silver pyrosulfate(010) surface (P-1, triclinic), O termination above O, from the bulk band edges
functional: hybrid DFT (HSE06)
electron affinity: 3.93 eV